crystal  symmetry  theory  mean atomic volume [A^3/atom]
tetragonal intermetallic ZrPd₃Al₂  P4/mmm  DFT (r2SCAN)  15.5
tetragonal intermetallic MgCr₂Pd₉  P4/mmm  DFT (r2SCAN)  14.9